Task: estimate the r2SCAN meta-GGA result for MnCuP (Pnma, No. 62).
Answer: electronic density of states at the Fermi level N(E_F) 0.018 per eV per atom